DFT results

the reaction acac* → CH3C(O)CHC(CH2)O* + H* on Si-terminated IrSi(011) (axes b < a < c) (acac: acetylacetonate) was studied in optB88-vdW//rev-vdW-DF2 (remark: not checked against measurements), where its energy of reaction with all species adsorbed separately equals -0.17 eV. Within ωB97M-V//ωB97X-D3(BJ) (ωB97X-V for some structures), the gas-phase oxidative addition MoCp(CO)(NO) + H2 → MoH2Cp(CO)(NO) is found to have a Eckart tunneling factor at the highest transition state (100 °C, quintet path) of 1.1, a Eckart tunneling factor at the highest transition state (200 °C, quintet path) of 1.1, a Eckart tunneling factor at the highest transition state (300 °C, quintet path) of 1 and a Eckart tunneling factor at the highest transition state (400 °C, quintet path) of 1. Within HSE06-D3(BJ) on r2SCAN+rVV10 geometries, a bilayer of WSSe (Se-W-S from the bottom) on WSSe (S-W-Se from the bottom) in AbA AcA stacking (sites labeled bottom to top, uppercase for anions and lowercase for cations) (remark: not checked against measurements; sensitive to the layer spacing, which this method didn't relax) is found to have an energy relative to AbA BaB stacking of 133.89 meV per unit cell. SiClN(CH<sub>3</sub>)<sub>2</sub>_ad → N(CH<sub>3</sub>)<sub>2</sub>_ad + SiCl_ad on ZrSi<sub>2</sub>(021) (Si-term., c < a < b) was studied in harmonic transition-state theory on r2SCAN+rVV10//rev-vdW-DF2 (remark: the same calculation in rev-vdW-DF2 missed its lab check on barriers), where its 200 °C forward rate constant, log10(k/s⁻¹) equals 8.6, its 300 °C forward rate constant, log10(k/s⁻¹) equals 9.4, its 400 °C forward rate constant, log10(k/s⁻¹) equals 10.0 and its lg(k<sub>rev</sub>/s⁻¹) at 300 °C, site-normalised, unit coverages equals 1.9. CH<sub>2</sub>CNCH<sub>2</sub> adsorbate on CoSi<sub>2</sub>(111), Si-terminated was studied in rev-vdW-DF2 (remark: this method missed its lab check), where its E<sub>form</sub> (ref. CH<sub>4</sub>(g), NH<sub>3</sub>(g), H<sub>2</sub>(g)) equals 4.07 eV. Within rev-vdW-DF2//r2SCAN+rVV10, the reaction Y(acac)3* → Y vacancy + Y(acac)3(g) at a top Y atom (originally bonded to 3 O and 3 F) on fluorinated (111)-oriented slab of bixbyite Y<sub>2</sub>O<sub>3</sub> with 3.1 × 10¹⁴ fluorine atoms per cm² (surface area of 1.94 nm² per cell) (remark: not checked against measurements; a state may be metastable) is found to have an etch product desorption energy of 5.37 eV. Within HSE06 (relaxed in HSE06), a-InGaZnO (In:Ga:Zn = 5:1:3) with one O atom replaced by N (O site with Zn–O = 2.10 Å and In–O = 2.10, 2.12, 2.33 Å before defect formation) (remark: a learned potential made the glass; not checked against measurements, and a related check on crystals missed; one site in one model) is found to have a donor level (+/0) below E<sub>c</sub> of 0.97 eV, an acceptor level (0/-) below E<sub>c</sub> of 0.99 eV, a transition level (+/-) above E<sub>v</sub> of 1.34 eV, a donor level (+/0) above E<sub>v</sub> of 1.35 eV and an acceptor level (0/-) above E<sub>v</sub> of 1.33 eV. substitutional Ir on the Ta site in amorphous Ta<sub>2</sub>N (site average) was studied in RPBE on r2SCAN geometries (remark: not checked against measurements; a learned potential made the glass; other atoms move most in some hops; some hops don't start from their lowest state; some hops differ from the host atom's; only 2 sites gave a value; sites were chosen for an easy hop of the host's atom), where its vacancy-hop activation energy relative to Ta self-diffusion (migration barrier difference minus binding energy) equals -0.86 eV. Within scalar-relativistic r2SCAN, an isolated pair of neutral Fe and Re atoms (lowest electronic state found, positive if the Re end is positive) is found to have a dipole moment μ at an interatomic distance of 0.7 Å of -0.05 D, a dipole moment μ at an interatomic distance of 0.8 Å of -0.01 D, a dipole moment μ at an interatomic distance of 0.9 Å of 0.07 D, a dipole moment μ at an interatomic distance of 1 Å of -0.28 D, a dipole moment μ at an interatomic distance of 1.1 Å of 0.06 D and a dipole moment μ at an interatomic distance of 1.2 Å of 0.07 D. Within HSE06 on r2SCAN geometries, a Ga atom (bonded to 4 O; 2.92 Å from the defect) at interstitial H (charge -1; as H on metal; nearest metals Ga at 1.6 Å, In at 2.7 Å, Ga at 2.7 Å, Ga at 2.9 Å and Zn at 2.9 Å) in amorphous InGaZnO4 of low density (5.24 g/cm³) (remark: such values missed their lab check; a learned potential made the glass; usually not the lowest form at this charge) is found to have a ⁷¹Ga quadrupolar coupling constant C_Q of 21.0 MHz. Within r2SCAN+rVV10, the reaction [C5H14NSi]* + Ti(NMe2)4 → NMe2* + [C5H14NSi]Ti(NMe2)3* (Ti(NMe2)4 = tetrakis(dimethylamido)titanium) at a full inhibitor layer of (dimethylamino)trimethylsilane (bound by SiMe3(NMe2) → SiC5H14N* + ½ H2; 1.9 per nm²) on clean Ru(0001) surface (A = 1.57 nm² per cell) (remark: not checked against measurements) is found to have a reaction energy from the separated reactants to the adsorbed products of 0.10 eV. Ge-O bond cleavage in GeH<sub>3</sub>-OH by HCl in aqueous solution (3 extra explicit H2O, [preassociated etchant] = 1 M, associative mechanism) was studied in B3LYP-D4/C-PCM (remark: this method missed its lab check), where its free energy rise between the two structures that determine the ωB97M-V barrier (25 °C) equals 24.9 kJ/mol. the [Ti(H<sub>3</sub>SiO<sub>4</sub>)(OH)<sub>5</sub>]²⁻ dianion in the aqueous phase (octahedral, singlet, ligand bound by 1 O, protonated at O ×3; ligand, in any protonation state: silicate) was studied in ωB97M-V/SMD//B3LYP-D4 with 12 explicit outer waters, where its net IAO charge on the outer-sphere waters equals -0.60 e. Within optB88-vdW//rev-vdW-DF2, HiPr-amd adsorbed on Si-terminated NiSi2(111) (HiPr-amd: N,N'-diisopropylacetamidine) (remark: the same calculation in rev-vdW-DF2 missed its lab check on binding energies) is found to have a harmonic ΔG<sub>ads</sub> at 200 °C, 10 Pa of 0.00 eV, a harmonic ΔG<sub>ads</sub> at 300 °C, 10 Pa of 0.31 eV and a harmonic ΔG<sub>ads</sub> at 400 °C, 10 Pa of 0.61 eV. An ordered monolayer of the alcohol C18H38O (R-OH → RO* + H*, R = octadecyl, H* on a surface anion) on bare (-111) surface of the monoclinic polymorph of ZrO<sub>2</sub> was studied in optB88-vdW on rev-vdW-DF2 geometries (remark: this kind of calculation missed its lab check; at one density or more, protons moved, so the layer isn't quite the equation's product), where its optimal packing density in terms of energy per molecule, comparing 2.25 and 4.51 equals 2.25 molecules/nm². Pt on Ga's site in wurtzite GaN (P63mc) (neutral, 3 unpaired electrons, averaged over directions) was studied in PBEsol (partly with r2SCAN force constants) + T-matrix and Boltzmann transport (remark: the same calculation in r2SCAN missed its lab check; leaves out scattering by the defect's spin or reorientation), where its defect density threshold for 10% suppression of κ<sub>ph</sub> at T = 300 K equals 2.2e+18 cm^-3 and its defect density threshold for 50% suppression of κ<sub>ph</sub> at T = 300 K equals 5.7e+19 cm^-3. Within HSE06 on r2SCAN geometries, the mixed threading dislocation in AlN (P6<sub>3</sub>mc) (slip vector 1/3⟨11-23⟩, slip plane (1-100), line sense [0001], minimum-energy core found, supercell with a ±b pair spaced 17 Å apart) (remark: this method missed its lab check) is found to have a highest occupied electronic state of the two cores, referenced to the bulk valence band edge (bulk E<sub>g</sub> = 5.59 eV) of 0.70 eV and a lowest empty electronic level of the two cores, referenced to the bulk E<sub>v</sub> (E<sub>g</sub>,bulk = 5.59 eV) of 4.72 eV. Within dielectric-dependent range-separated hybrid r2SCAN, a single Se atom adsorbed on a suspended 2H-MoSe<sub>2</sub> monolayer (remark: a charge is only barely stable) is found to have an equilibrium charge state at midgap of 0.00 e, a maximum stable defect charge q<sub>max</sub> of 0.00 e and a minimum stable defect charge q<sub>min</sub> of -1 e. HfCl4 adsorbed on a full inhibitor layer of butyltrihydroxysilane (bound by Si(nBu)(OH)3 + H* → SiC4H11O2* + H2O; 2.8 per nm²) on amorphous SiO2 with 4.1 OH per nm² (1.45 nm² cell) was studied in optB88-vdW//r2SCAN+rVV10 (remark: not checked against measurements; one patch of a glass that a learned potential made; the slab has a lower form), where its molecular adsorption energy (negative if bound) equals -1.62 eV. Within ωB97M-V//ωB97X-D3(BJ), the gas-phase dissociative electron attachment e⁻ + OsCp → Os⁻ + Cp (remark: not checked against measurements; a structure keeps a stray imaginary mode) is found to have a 0 K thermochemical threshold energy of 2.30 eV. Within r2SCAN + transition-state theory, H at an interstitial site in amorphous In-Ga-Zn oxide (In:Ga:Zn = 2:1:1 at. ratio) (171-atom supercell, sample 4) (remark: a learned potential made the glass; the activation energy is too high, to judge by measurements) is found to have a log10 diffusion coefficient (cm²/s) of the defect with charge +1 at T = 100 °C of -16.5, a log10 diffusion coefficient (cm²/s) of the defect with charge +1 at T = 200 °C of -13.5, a log10 diffusion coefficient (cm²/s) of the defect with charge +1 at T = 300 °C of -11.6 and a log10 diffusion coefficient (cm²/s) of the defect with charge +1 at T = 400 °C of -10.3. Within r²SCAN, NiSi (Pnma) (MnP prototype, b < a < c setting, isotropic in-plane tensile strain in (010), perpendicular direction free to relax) (remark: not well converged with the k-mesh, so an early peak may not be real) is found to have a mean in-plane Cauchy stress at a biaxial strain of 0.8% of 1.02 GPa, a mean in-plane Cauchy stress at a biaxial strain of 2% of 2.59 GPa, a mean in-plane Cauchy stress at a biaxial strain of 2.5% of 3.09 GPa, a mean in-plane Cauchy stress at a biaxial strain of 2.8% of 2.98 GPa, a mean in-plane Cauchy stress at a biaxial strain of 3% of 2.88 GPa and a mean in-plane Cauchy stress at a biaxial strain of 3.5% of 2.94 GPa. Within r²SCAN, heavily doped SiGe (F-43m) with 3.12% substitution of Ge by C ([C] = 7.3×10²⁰ cm⁻³) (neutral dopants arranged periodically in an ordered alloy, fixed undoped r2SCAN cell, without spin-orbit interaction) (remark: not checked against measurements) is found to have an energy separation of the L valley from the lowest conduction band minimum in the undoped crystal of 0.421 eV and a dopant-induced change in the L-valley offset from the conduction band edge of -0.029 eV. Within rev-vdW-DF2, solid Hf(C16H20)(BH4)2 (C16H20 has SMILES CC(C)(c1ccc[cH-]1)C(C)(C)c1ccc[cH-]1) (molecular solid in P-1, primitive cell of 2 formula units, assumed to pack like the corresponding zirconium compound) is found to have a crystal density of 1.720 g/cc. Within r2SCAN+rVV10, the reaction N-H* + SiHCl3 → N-SiCl3* + H2 on amorphous Si<sub>3</sub>N<sub>4</sub> with 4.3 NH<sub>2</sub> and 4.3 NH per 100 Å² of surface (A = 1.16 nm² per cell) (remark: not checked against measurements; its edge-sharing tetrahedra may be unusually reactive; one patch of a glass that a learned potential made; other bonds change too; the slab has a lower form) is found to have a reaction energy from the separated reactants to the adsorbed products of -1.10 eV, a ΔE<sub>rxn</sub> (separated reactants → separated products) of -1.01 eV and an energy of desorption of the volatile product of 0.09 eV. Within r2SCAN + Boltzmann transport with a constant relaxation time, Al<sub>9</sub>Co<sub>2</sub> (P2<sub>1</sub>/c) (r2SCAN-optimized geometry with lattice parameters a < b < c) (remark: this method missed its lab check on Hall coefficients for a constant mean free path; so anisotropic that a polycrystal's value can lie far from the mean) is found to have an orientationally averaged weak-field ordinary Hall coefficient at 295 K of 1.70 ×10⁻¹⁰ m³/C. Within ωB97X-D3(BJ), gaseous CuCp(PF3) (name: (cyclopentadienyl)(trifluorophosphine)copper) is found to have a Hirshfeld partial charge on copper of 0.34 e, a total Hirshfeld charge of the cyclopentadienyl group of -0.35 e and a sum of Hirshfeld atomic charges over the PF₃ ligand of 0.00 e. Y_i in amorphous SiO<sub>2</sub> (q = +1, cell-to-cell mean) was studied in r²SCAN (remark: a learned potential made the glass), where its Bader charge of Y in the initial-state minimum before the hop equals 2.28 e, its total magnetic moment in the initial state of migration equals 0 μB, its distance from Y to its nearest atom at the start of migration equals 2.02 Å and its distortion energy of the amorphous matrix in the initial state of migration equals 9.60 eV. Within r2SCAN on PBEsol geometries, Ni randomly substituted for Al in NiAl<sub>3</sub> (Pnma) (c = 6.2/100 per lattice site, or 8% relative to Al sites only) (remark: the lattice partly rebuilt itself on relaxing; a cell changed shape, which a film might not allow) is found to have an approximate Al share of the projected DOS at the Fermi level of 25 % and an approximate Ni share of the projected DOS at the Fermi level of 75 %. Within transition-state theory on rev-vdW-DF2//r2SCAN+rVV10, the reaction HexSH → C6H13S* + H* (by S-H scission; HexSH = hexanethiol) on amorphous HfO2 with 6.7 OH per nm² (1.19 nm² cell, gas at 10 Pa) (remark: this method missed its lab check on sticking probabilities; one patch of a glass that a learned potential made; other bonds change too; the product can fall back, so it assumes a further step that takes 1 s; with estimated vibrations) is found to have a common logarithm of the net per-site reaction rate in s⁻¹ at 150 °C, competition from other reactions ignored of -6.0, a common logarithm of the net per-site reaction rate in s⁻¹ at 250 °C, competition from other reactions ignored of -7.7, a common logarithm of the net per-site reaction rate in s⁻¹ at 350 °C, competition from other reactions ignored of -8.8 and a common logarithm of the net per-site reaction rate in s⁻¹ at 450 °C, competition from other reactions ignored of -9.6. A free-standing 0.62 nm thick (110) film of RuSi (Pm-3m) (3 atomic layers) was studied in r²SCAN, where its geometry-optimised interlayer separation (layers 1 and 2 from the top) equals 2.022 Å and its geometry-optimised interlayer separation (layers 2 and 3 from the top) equals 2.022 Å. Within r2SCAN+rVV10, the band of the antisymmetric C-H stretch of CH3 bonded to Si (2 modes per cell) at the reacting site after the step SiH3CH3(g) → SiH2CH3* + H* (at two bonded surface atoms (bare Ge and bare Ge)) on otherwise H-passivated (110) surface of Ge (in-plane cell area of 1.4 nm²) (remark: the product may have lower forms) is found to have a minimum harmonic wavenumber among the band's modes of 3101 cm⁻¹ and a highest harmonic normal-mode frequency within the band of 3105 cm⁻¹.